Calculated properties

Formula	System	Functional	Remark	Result
reaction Si2H6* → 2 SiH3* on Si-terminated tetragonal WSi2(112) precovered with 4.0 N(CH3)2 per nm²	1.24 nm² surface supercell	harmonic transition-state theory on RPBE//rev-vdW-DF2	DFT didn't follow the whole path; the reactant is unbound in this method, so this means little	log10 of the forward rate constant in s⁻¹ at 200 °C -14.5; log10 of the forward rate constant in s⁻¹ at 300 °C -10.2; log10 of the forward rate constant in s⁻¹ at 400 °C -7.1
H split-off from the AlH<sub>2</sub>(acac) adsorbate on Mo(110), leaving AlH(acac)* and H*	acac: acetylacetonate	harmonic transition-state theory on r²SCAN+rVV10//rev-vdW-DF2	the same calculation in rev-vdW-DF2 missed its lab check on barriers	log10 of the forward rate constant in s⁻¹ at 200 °C 13.0; log10 of the forward rate constant in s⁻¹ at 300 °C 13.0; log10 of the forward rate constant in s⁻¹ at 400 °C 13.1; log10 of the backward rate constant in site⁻¹ s⁻¹ at 300 °C and unit coverages 9.5; log10 of the reaction probability per incident gas molecule at 300 °C 0.0
dissociation of adsorbed CH<sub>3</sub>OH into CH<sub>2</sub>OH* and H* on Ru(0001) bearing 2.9 trimethylenemethane per nm²	1.02 nm² cell, tmm: trimethylenemethane	harmonic transition-state theory on RPBE//rev-vdW-DF2	-	log10 of the forward rate constant in s⁻¹ at 200 °C -7.9; log10 of the forward rate constant in s⁻¹ at 300 °C -4.7; log10 of the forward rate constant in s⁻¹ at 400 °C -2.5; log10 of the backward rate constant in site⁻¹ s⁻¹ at 300 °C and unit coverages 8.9; log10(reaction probability per collision from the gas) at 300 °C, site blocking by the layer ignored -20.3
the reaction SiFI* → SiF* + I* on Si-terminated Mo5Si3(110)	-	harmonic transition-state theory on r²SCAN+rVV10//rev-vdW-DF2	the same calculation in rev-vdW-DF2 missed its lab check on barriers	log10 of the forward rate constant in s⁻¹ at 200 °C 9.1; log10 of the forward rate constant in s⁻¹ at 300 °C 9.7; log10 of the forward rate constant in s⁻¹ at 400 °C 10.1; log10 of the backward rate constant in site⁻¹ s⁻¹ at 300 °C and unit coverages 4.3
reaction RhCp(CO)2* → Rh(CO)2* + (Cp)* on Rh(211) precovered with 1.7 (Cp) per nm²	1.78 nm² surface supercell	harmonic transition-state theory on optB88-vdW//rev-vdW-DF2	the same calculation in rev-vdW-DF2 missed its lab check on clean surfaces' barriers; the layer rearranges into a higher form than its reference, and a lower one may exist; an adsorbate's ring lies on the surface, and has nearly left its metal; the search may have missed a lower arrangement of the layer; may be too fast, as any rise to the separated fragments isn't counted	log10 of the forward rate constant in s⁻¹ at 200 °C 8.9; log10 of the forward rate constant in s⁻¹ at 300 °C 9.8; log10 of the forward rate constant in s⁻¹ at 400 °C 10.4
reaction Sc(Me-amd)Cp2* → Sc(cyclo[CCHCHCHCH])(Me-amd)(Cp)* + H* on Al/Sc-terminated Al3Sc(111) precovered with 6.9 H per nm²	2.03 nm² cell, Me-amd: N,N'-dimethylacetamidinate	harmonic transition-state theory on RPBE//rev-vdW-DF2	the surface itself rearranges; the search may have missed a lower arrangement of the layer; may be too fast, as any rise to the separated fragments isn't counted; the reactant is unbound in this method, so this means little	log10 of the forward rate constant in s⁻¹ at 200 °C -2.2; log10 of the forward rate constant in s⁻¹ at 300 °C 0.3; log10 of the forward rate constant in s⁻¹ at 400 °C 2.1
elementary step SiH<sub>2</sub>Cl<sub>2</sub>* → SiH<sub>2</sub>Cl* + Cl* on the Si termination of NbSi<sub>2</sub>(10-12) at 6.5 nm⁻² Br precoverage	1.53 nm² surface supercell	harmonic transition-state theory on optB88-vdW//rev-vdW-DF2	the same calculation in rev-vdW-DF2 missed its lab check on clean surfaces' barriers; the surface itself rearranges; an adsorbed state may be short-lived; the layer rearranges into a higher form than its reference, and a lower one may exist; only an estimate, as no saddle converged	log10 of the forward rate constant in s⁻¹ at 200 °C -3.7; log10 of the forward rate constant in s⁻¹ at 300 °C -1.2; log10 of the forward rate constant in s⁻¹ at 400 °C 0.6
CH<sub>2</sub>NH<sub>2</sub>* → CHNH<sub>2</sub>* + H* over the clean Al-terminated D023-ZrAl<sub>3</sub>(110) surface	-	harmonic transition-state theory on optB88-vdW//rev-vdW-DF2	the same calculation in rev-vdW-DF2 missed its lab check on barriers	log10 of the forward rate constant in s⁻¹ at 200 °C -0.9; log10 of the forward rate constant in s⁻¹ at 300 °C 1.5; log10 of the forward rate constant in s⁻¹ at 400 °C 3.2; log10 of the backward rate constant in site⁻¹ s⁻¹ at 300 °C and unit coverages 7.9
decomposition of adsorbed Al(N(CH<sub>3</sub>)<sub>2</sub>)F to surface-bound Al(N(CH<sub>3</sub>)<sub>2</sub>) and an adsorbed fluorine atom on the Al/Ru-terminated (110) surface of RuAl	-	harmonic transition-state theory on r²SCAN+rVV10//rev-vdW-DF2	the same calculation in rev-vdW-DF2 missed its lab check on barriers; the slab's lower magnetic state isn't used	log10 of the forward rate constant in s⁻¹ at 200 °C 3.5; log10 of the forward rate constant in s⁻¹ at 300 °C 5.4; log10 of the forward rate constant in s⁻¹ at 400 °C 6.8; log10 of the backward rate constant in site⁻¹ s⁻¹ at 300 °C and unit coverages 13.1
the reaction CHCCHC* → CCHCC* + H* on Al/Cu-terminated θ-CuAl2(101)	-	harmonic transition-state theory on rev-vdW-DF2	this method missed its lab check on barriers	log10 of the forward rate constant in s⁻¹ at 200 °C -2.5; log10 of the forward rate constant in s⁻¹ at 300 °C 0.3; log10 of the forward rate constant in s⁻¹ at 400 °C 2.3; log10 of the backward rate constant in site⁻¹ s⁻¹ at 300 °C and unit coverages 3.7
SiH<sub>4</sub>* → SiH<sub>3</sub>* + H* on Si-precovered Co/Si-terminated CoSi(100) (13.7 Si/nm²)	1.17 nm² surface supercell	harmonic transition-state theory on optB88-vdW//rev-vdW-DF2	the same calculation in rev-vdW-DF2 missed its lab check on clean surfaces' barriers	log10 of the forward rate constant in s⁻¹ at 200 °C 3.5; log10 of the forward rate constant in s⁻¹ at 300 °C 4.8; log10 of the forward rate constant in s⁻¹ at 400 °C 5.8; log10 of the backward rate constant in site⁻¹ s⁻¹ at 300 °C and unit coverages -2.9; log10 of the reaction probability per incident gas molecule at 300 °C -6.3
reaction Ni(tmeda)Cl2* → Ni(tmeda)Cl* + Cl* on Al-terminated NiAl(100)	tmeda: tetramethylethylenediamine	harmonic transition-state theory on optB88-vdW//rev-vdW-DF2	the same calculation in rev-vdW-DF2 missed its lab check on barriers; it probably has a faster way to split	log10 of the forward rate constant in s⁻¹ at 200 °C 11.6; log10 of the forward rate constant in s⁻¹ at 300 °C 11.7; log10 of the forward rate constant in s⁻¹ at 400 °C 11.9; log10 of the backward rate constant in site⁻¹ s⁻¹ at 300 °C and unit coverages 9.1; log10 of the reaction probability per incident gas molecule at 300 °C 0.0
the reaction N2O* → NO* + N* on Ir(111) precovered with 1.9 (Cp) per nm²	1.61 nm² cell	harmonic transition-state theory on RPBE//rev-vdW-DF2	the layer rearranges into a lower form than its reference; the layer has a lower arrangement that the search missed; the barrier may be too high, as the path starts above the reactants' lowest state; counts from the reactant's rearranged layer; the top may be too high, as its layer is in a higher form than the reactant's; the reactant is unbound in this method, so this means little	log10 of the forward rate constant in s⁻¹ at 200 °C 8.8; log10 of the forward rate constant in s⁻¹ at 300 °C 9.6; log10 of the forward rate constant in s⁻¹ at 400 °C 10.2
the reaction ZnF* → Zn* + F* on Pt(111)	-	harmonic transition-state theory on r²SCAN+rVV10//rev-vdW-DF2	the same calculation in rev-vdW-DF2 missed its lab check on barriers	log10 of the forward rate constant in s⁻¹ at 200 °C -2.4; log10 of the forward rate constant in s⁻¹ at 300 °C 0.1; log10 of the forward rate constant in s⁻¹ at 400 °C 1.8; log10 of the backward rate constant in site⁻¹ s⁻¹ at 300 °C and unit coverages 11.2
H loss from SiH<sub>2</sub>I<sub>2</sub>* to give SiHI<sub>2</sub>* and H* on the Si-terminated (112) facet of tetragonal-phase MoSi<sub>2</sub> already carrying 5.6 I adatoms per nm²	1.24 nm² surface supercell	harmonic transition-state theory on RPBE//rev-vdW-DF2	the surface itself rearranges; the barrier may be far too high, as the path may not begin at the reactant's lowest pose; the layer rearranges into a higher form than its reference, and a lower one may exist; the search may have missed a lower arrangement of the layer; the reactant is unbound in this method, so this means little	log10 of the forward rate constant in s⁻¹ at 200 °C -12.9; log10 of the forward rate constant in s⁻¹ at 300 °C -8.4; log10 of the forward rate constant in s⁻¹ at 400 °C -5.2
cyclo[C(CH<sub>2</sub>CH<sub>3</sub>)(SiCl<sub>3</sub>)CHCHCHCH]* → cyclo[C(CH<sub>2</sub>CH<sub>3</sub>)(SiCl<sub>2</sub>)CHCHCHCH]* + Cl* step on NiSi(010) (mixed Ni/Si termination, axes b < a < c)	-	harmonic transition-state theory on r²SCAN+rVV10//rev-vdW-DF2	the same calculation in rev-vdW-DF2 missed its lab check on barriers	log10 of the forward rate constant in s⁻¹ at 200 °C -3.0; log10 of the forward rate constant in s⁻¹ at 300 °C -0.2; log10 of the forward rate constant in s⁻¹ at 400 °C 1.8; log10 of the backward rate constant in site⁻¹ s⁻¹ at 300 °C and unit coverages -12.0; log10 of the reaction probability per incident gas molecule at 300 °C 0.0